Computed values

Ba$_{2}$TiS$_{4}$ in No. 62 by r²SCAN+rVV10 -> density 3.92 g/cm³, energy above competing phases -5 meV/atom, cohesive energy 5.24 eV/atom
Na$_{3}$LaMg$_{6}$As$_{6}$ in No. 148 by r²SCAN -> formation energy -0.9 eV per atom
LaRh2Be2 in I4/mmm by r²SCAN+rVV10 -> net magnetic moment 0.0 μB per atom
PuOI in No. 129 by r²SCAN+rVV10 -> formation energy -2.7 eV per atom
Na$_{9}$Sm$_{6}$NbO$_{16}$ in No. 10 by HSE (remark: 4f levels left out) -> calculated band gap 5.3 eV
Mn$_{2}$VO$_{4}$ spinel by r²SCAN (remark: the magnetic order is undecided) -> net magnetic moment 0.9 μB per atom
CaTiO$_{2}$(OH)$_{2}$ in No. 43 by r²SCAN+rVV10 -> formation energy -2.5 eV per atom
Na2HgHfF8 in I-4 by r²SCAN -> net magnetic moment 0.0 μB per atom